Calculated properties

formula & symmetry & case & method & remark & result \\
\hline
Bi$_4$La$_8$SbTe$_3$ & #166 & neutral Bi vacancy (VBi) (site 2 of 2), 32-site supercell & r²SCAN+D4+SOC & - & mean density of states in a window of roughly ±0.4 eV centred on E$_F$ 0.522 states/eV per atom \\
IrLa$_3$Ni$_2$Sn$_3$ & #157 & neutral Ir on the La site (IrLa), 27-atom supercell, referenced to the pure elements & HSE06 hybrid DFT & doubtful: it includes the strain energy of another functional's geometry & ΔE$_f$ 3.69 eV \\
Bi$_4$GaIn$_3$ & #215 & Zn replacing Ga (ZnGa), 1 out of 4 & r2SCAN meta-GGA & - & cell length a 6.447 angstrom; doped-site bond distance d$_{avg}$, averaged over the 10 nearest neighbours 3.180 angstrom; ΔV/V (per-atom volumes) -0.516 % \\
NiSi & #59 & Zn replacing Si (ZnSi), 1 out of 16 & AM05 & - & mean density of states in a window of roughly ±0.4 eV centred on E$_F$ 0.239 states/eV per atom \\
MnNSiY & - & (100)-cut slab, about 7 Å thick, orientation given in the ordered crystal's axes, with cobalt in place of the outermost manganese & HSE06 hybrid DFT & - & calculated electronic band gap 0.00 eV \\
Co$_4$Cu$_5$ & #139 & - & PBEsol+DMFT & - & long-time d-shell moment in the paramagnet (maximum over sites) 1.209 μB; maximum equal-time d-shell moment 1.703 μB; m*/m$_{band}$ 3.594 \\
In$_4$Ni$_2$Sc$_3$ & #174 & Pb replacing In (PbIn) (11-fold site), 1 out of 12 & HSE06 hybrid DFT & - & mean density of states in a window of roughly ±0.4 eV centred on E$_F$ 0.261 states/eV per atom \\
FeRhPdZn & F-43m & neutral Zn vacancy, 32-atom cell & PBEsol+DMFT & - & long-time d-shell moment in the paramagnet (maximum over sites) 2.925 μB; maximum equal-time d-shell moment 3.046 μB \\
GaInPSb & #24 & S replacing P (SP), 1 out of 8 & DFT (PBEsol) & - & calculated HOMO-LUMO energy gap ΔE$_{HL}$ 0.000 eV \\
B$_4$Co$_5$La$_2$ & #69 & Zn replacing Co (ZnCo) (site 2 of 3), 1 out of 15 & DFT (PBEsol) & - & substitutional energy 1.69 eV \\
Nb7AlB6 & P-1 & close pair & HSE06 hybrid DFT & - & mean density of states in a window of roughly ±0.4 eV centred on E$_F$ 0.215 states/eV per atom \\
(1 0 0) NbO$_4$Ru surface & #113 & 7.2 Å thick film & HSE06 hybrid DFT & - & E$_{vac}$ − E$_F$ 6.30 eV \\
LaRu2GeP & I4mm & neutral La interstitial, 25-atom cell & r2SCAN meta-GGA & - & mean density of states in a window of roughly ±0.4 eV centred on E$_F$ 0.376 states/eV per atom \\
BeAg2SnS4 & I-42m & (100) surface, 13.1 Å film & r2SCAN meta-GGA & - & conduction band minimum below the vacuum level 4.52 eV \\
LaRh2NiGa4 & R-3m & neutral La vacancy, 32-atom cell, from the pure elements & DFT (PBEsol) & doubtful & ΔE$_f$ 3.56 eV \\
AlPSiS & P3m1 & sheet, 3 layers & r²SCAN+D3(BJ)-ATM & doubtful & conduction band minimum below the vacuum level 6.14 eV \\